First-principles data

At the r2SCAN+rVV10 level, Ca$_5$Se$_4$I$_2$ (space group R3m) shows a net moment of 0.00 μB per atom. According to r2SCAN+rVV10, KTiF$_3$ (space group Pm$\bar{3}$m) has a density of 3.30 g/cm³ and a cohesive energy of 4.86 eV/atom. According to the RPA on formation and cohesion (on PBEsol's orbitals), CoP2 (space group P21/c) has a cohesive energy by the RPA of 4.20 eV per atom. At the r2SCAN meta-GGA level, Al$_4$CO$_4$ (space group I$\bar{4}$) shows a bulk modulus of 133 GPa. According to r2SCAN+U, Ni2F5 (space group P-1) has a volume of 10.8 Å³ per atom. According to DFT (PBE), MnP-type NiSi (space group Pnma) has a net moment of 0.00 μB per atom. According to DFT (PBE), LiPbF$_3$ (space group Pm$\bar{3}$m) has a density of 7.42 g/cm³, an energy above competing phases of 66 meV/atom and a cohesive energy of 4.14 eV/atom. At the r2SCAN+U level, CoThBr$_6$ (space group R$\bar{3}$) shows a net moment of 0.00 μB per atom.